DFT results

At the GGA-PBEsol level, InScN2 (space group P3m1) shows an atomic volume of 14.8 Å^3/atom.
According to GGA-PBEsol, substitutional Nb on the Ge site (site 1 of 2) in Ge3Si3N8 (space group C2) (1 in 6) has a total spin magnetic moment of the cell of 1 μB and a largest local magnetic moment (spin contribution) of 0.608 μB.